Calculated properties

MgPdY (P-62m) by LDA (remark: doubtful: it includes the strain energy of another functional's geometry) → formation energy from the elements -0.67 eV/atom
AlIn5N7Sb (R3m) by PET-OMAD-S (machine-learned potential) → formation energy from the elements 0.10 eV/atom
RhW (Pmma) by HSE06 → formation energy from the elements -0.22 eV/atom
Pb5Se6 (R-3m) by MACE-MPA-0 (machine-learned potential) (remark: doubtful: it includes the strain energy of another functional's geometry) → formation energy from the elements -0.44 eV/atom